DFT results

With GFN1-xTB (tight binding), we obtain for ordered Sn₀.₂₅Si₀.₇₅ [P4̄m2] (P = 1 GPa) a volume of 24 Å³/atom.
With r2SCAN+D3(BJ), we obtain for Nb₃SeTe₈ [C2/m] a mean distance from the Te site to its 3 nearest neighbours of 2.817 Å.
With PBEsol, we obtain for Cd₄SSe₂Te [R3m] (-2% isotropic strain within the (101̄0) plane) an energy relative to the unstrained cell of 5.001 meV/atom and a mean in-plane stress, positive in tension of -1.409 GPa.
Calculations on CdSe₃TeZn₃ [Cm] (under uniaxial strain of -3% in the [001] direction) with HSE06 (remark: without LO-TO splitting) yield a top optical phonon of 200 cm-1.
Calculations on Ga2GeTe [I-42d] (+3% biaxial strain in the (001) plane, other dimensions held) with CAM-B3LYP yield a theoretical band gap of 2.6 eV.
Calculations on GaRu₂Y₃ [P4/mmm] with PBEsol yield a lowest optical phonon at the zone centre (negative if imaginary) of 70.72 cm⁻¹, a resistivity from phonons at 300 K (in the basal plane) of 10.54 μΩ cm, a resistivity from phonons at 300 K (along c) of 28.11 μΩ cm, an electron-phonon coupling constant λ of 0.343 and an electrons' mean free path at 300 K of 10.34 nm.
Calculations on LaTeF [P63/mmc] with PBEsol yield an elastic Debye temperature of 286.8 K.
With r2SCAN, we obtain for FrI₂K₂ORb [I4mm] a mean electron mass of 0.34 m_e.
With r2SCAN, we obtain for Li2MgSnTe4 [P2/m] a mean distance from the Te site to its 6 nearest neighbours of 2.993 Å.
With PET-OMat-S (machine-learned potential), we obtain for AsCd₂Sb₃Si₂ [C2] a bulk modulus of 45 GPa.
Calculations on CSn₇ [Pm] (applied [001]–[010] shear of +3.6%) with PBEsol yield a density of states within about 0.2 eV of the Fermi level of 0.233 states/eV per atom, an energy relative to the unstrained cell of 2.576 meV/atom and a shear stress of 0.763 GPa.
Calculations on AlB2 [P6/mmm] (+1.2% uniaxial strain along [11-20]) with SCAN yield a volume of 9 Å³/atom.
Calculations on AlGeNi [F4̄3m] (under uniaxial strain of +0.8% in the [110] direction) with r2SCAN yield a density of 5.998 g/cm³, a mean distance to the nearest neighbour of 2.420 Å, a shortest distance from Ni to its first shell of neighbours of 2.420 Å, a longest distance from Ni to its first shell of neighbours of 2.428 Å and a mean transverse strain of -0.224 %.
With HLE17, we obtain for Cd3SSeTe [P3m1] a density of states within about 0.2 eV of the Fermi level of 0.148 states/eV per atom.
Calculations on CsNa₂S₂SbSe₂ [Fmm2] with LDA yield a hole mass (harmonic mean over directions) of 1.802 m_e.
With MS2, we obtain for B₆TaTi₂ [P6/mmm] an energy of formation of -0.9 eV/atom.